Calculated properties

ordered MgGe0.5Si0.5N2 (space group No. 82) by derived from HSE06, and from the study of self-trapping (r2SCAN, with the carrier's self-interaction removed), with any spin-orbit correction -> calculated band gap, with any spin-orbit shift, less the depth of the self-trapped hole's level 3.95 eV
HgC2NH8Br3 (space group No. 11) by derived from HSE06, and from the study of self-trapping (r2SCAN+rVV10, with the carrier's self-interaction removed), with any spin-orbit correction -> calculated band gap, with any spin-orbit shift, less the depth of the self-trapped hole's level 1.26 eV